{"compound": "lanthanum disilicate", "space_group": "P1, no. 1", "method": "DFT-r2SCAN", "remark": "signs depend on the cell's orientation", "piezoelectric matrix element d11 (strain-charge form) [pC/N]": 0.3, "piezoelectric matrix element d12 (strain-charge form) [pC/N]": -0.8, "piezoelectric matrix element d13 (strain-charge form) [pC/N]": 1.2, "piezoelectric matrix element d14 (strain-charge form) [pC/N]": -1.4, "piezoelectric matrix element d15 (strain-charge form) [pC/N]": 2.3, "piezoelectric matrix element d16 (strain-charge form) [pC/N]": 0.0}
{"compound": "Zr2ON2", "space_group": "P1", "method": "DFT-r2SCAN", "remark": "signs depend on the cell's orientation", "piezoelectric matrix element d21 (strain-charge form) [pC/N]": -0.3, "piezoelectric matrix element d22 (strain-charge form) [pC/N]": -0.1, "piezoelectric matrix element d23 (strain-charge form) [pC/N]": 0.6, "piezoelectric matrix element d24 (strain-charge form) [pC/N]": -0.1, "piezoelectric matrix element d25 (strain-charge form) [pC/N]": -0.4, "piezoelectric matrix element d26 (strain-charge form) [pC/N]": 0.3}